Calculated properties

anti-ReO3-type Na₃N / HSE06 / calculated bandgap 0.0 eV
Na5Sr3 (space group P4/mmm) / r²SCAN / ε_2 at 0.5 eV excluding the intraband (Drude) term 45 / ε_2 at 0.75 eV excluding the intraband (Drude) term 25 / ε_2 at 1 eV excluding the intraband (Drude) term 12 / ε_2 at 1.25 eV excluding the intraband (Drude) term 8.8 / ε_2 at 1.5 eV excluding the intraband (Drude) term 4.5 / ε_2 at 2 eV excluding the intraband (Drude) term 1.8
GdBi₄O₈ (space group Cm, monoclinic), 155Gd Mössbauer spectrum / r²SCAN / Gd IS (vs. SmPd₃ source) 0.51 mm/s / quadrupolar coupling constant at the Gd nucleus 3.43 mm/s / principal EFG component V_zz at the Gd site 7.80 ×10²¹ V/m² / quadrupole asymmetry parameter for gadolinium 0.13
heterogenite (CoO₂H) (space group R-3m, rhombohedral) / r²SCAN+U / effective mass of conduction electrons within the a–b plane 1.4 m_0 / electron effective mass along c 1.3 m_0
C17H16N4O2 (space group P-1) / r²SCAN+rVV10 / m_h* along a 0.98 m_0
Sn₂GeTe₃ (space group Pm, monoclinic) / r²SCAN+rVV10 / 5s orbital population per Sn atom (occupied states) 1.9 / occupied Sn 5s band center relative to the valence band maximum -6.58 eV / 5p orbital population per Sn atom (occupied states) 2.0 / 4s orbital population per Ge atom (occupied states) 1.9 / occupied Ge 4s band center relative to the valence band maximum -7.83 eV / 4p orbital population per Ge atom (occupied states) 2.2
PbCuCoF₆ (space group C2/c, monoclinic) / r²SCAN+U shifted to the HSE06 gap / zero-frequency electronic refractive index 1.61 / high-frequency dielectric constant ε_∞ 2.59 / refractive index n (λ = 589 nm) 1.63 / double refraction at long wavelengths 0.038 / refractive-index anisotropy at 589 nm 0.043 / Abbe no. 34
Y₃Pd₃Cu (space group Imm2, orthorhombic) / r²SCAN / real dielectric function ε_1(633 nm) -2.8 / optical dielectric constant (imaginary part, 633 nm) 14